freestanding Hf<sub>0.5</sub>Zr<sub>0.5</sub>O<sub>2</sub> membrane with (112) faces and 8 cation layers, derived from the tetragonal P42/nmc polymorph, indexed on a 3.6 × 3.6 × 5.2 Å cell, Hf and Zr in alternate planes, with 1 × (O replaced by NH) on each face per 37 Å² cell by LDA on r2SCAN+rVV10 geometries (remark: not checked against measurements; it may have no barrier to the lower form; rough, as the bare film leaves this phase; only metastable) -> energy change from the bare film (per O replaced by NH, taking up NH3 and giving off H2O, negative if favorable) 1.257 eV
unsupported 6-cation-layer (011) slab cleaved from ferroelectric o-ZrO<sub>2</sub> (Pca21), polar axis c, with 3 H2O taken up on each face and 1 × (H⁺ taken off on the positive face and H⁺ added on the negative face) per 38 Å² cell by LDA on r2SCAN+rVV10 geometries (remark: not checked against measurements; the bare film is only metastable) -> energy change from the bare film (per cell, taking up H2O, negative if favorable) -11.377 eV